First-principles data

S solute atom at the Σ9 (114) symmetric tilt grain boundary about the [1-10] axis in body-centred cubic Mo, area per solute atom of 0.84 nm²
functional: PBEsol
remark: only its sign in r2SCAN was checked against measurements
change in Griffith work of interfacial separation per solute atom (Rice-Wang, negative if embrittling), solute at the energetically preferred site on either fracture surface: -1.86 eV

Al substituting for Co at the coincidence interface of Si-terminated CoSi2(111) with Ta-terminated WC-type TaN(0001), one solute atom per 0.86 nm², matched at 7:12 surface cells, rotated by 10.9°, TaN strained by -2.2% and -2.2%
functional: r2SCAN
remark: this method missed its lab check; an idealized interface, with no sites tried inside the TaN; the conductor would break within itself first
Rice-Wang embrittlement energy per solute atom, signed negative for embrittlers and positive for cohesion enhancers, solute ending up on the TaN fracture surface: -0.06 eV
ΔW_sep/A, solute on the TaN fracture surface: -0.01 J m-2

Ti-doped Σ13 (320)[001] symmetric tilt grain boundary in fcc Cu, area per solute atom of 0.69 nm²
functional: PBEsol
remark: only its sign in r2SCAN was checked against measurements
Rice-Wang change in work of separation per solute atom, solute left in its as-cleaved position (negative if embrittling): 0.87 eV

Ag at the hcp Ru Σ7 (21-30)[0001] symmetric tilt GB, area per solute atom of 0.61 nm²
functional: r2SCAN
remark: only its sign was checked against measurements; the host has moments that may be an artifact
Rice-Wang change in work of separation per solute atom, solute left in its as-cleaved position (negative if embrittling): -0.47 eV
ΔW_sep (solute at its as-cleaved surface site): -0.12 J m-2

Rh (fcc) sigma-9 (114)[1-10] symmetric tilt boundary containing Co, area per solute atom of 1.23 nm²
functional: r2SCAN
remark: only its sign was checked against measurements; the host has moments that may be an artifact; the fracture surfaces are metastable
change in Griffith work of interfacial separation per solute atom (Rice-Wang, negative if embrittling), solute at the energetically preferred site on either fracture surface: -0.20 eV
change in work of separation per area, solute in the most favourable surface site on either side of the fracture: -0.03 J m-2